| Compound | Space group | Theory | Result |
|---|---|---|---|
| orthorhombic La-Cu-Zn compound La2CuZn5 | #63 | DFT (r2SCAN) | plasma frequency 3.22 eV; rms Fermi velocity 3.29 ×10⁵ m/s; resistivity times mean free path 16.8 ×10⁻¹⁶ Ω m²; lowest plasma frequency 2.47 eV; highest plasma frequency 3.78 eV; resistivity times mean free path along best axis 12.2 ×10⁻¹⁶ Ω m² |
| rhombohedral Sr-Pd-Cu compound Sr3Pd7Cu2 | #166 | DFT (r2SCAN) | reflectance (450 nm) 52 %; reflectance (550 nm) 58 %; reflectance (633 nm) 58 %; reflectance (650 nm) 58 % |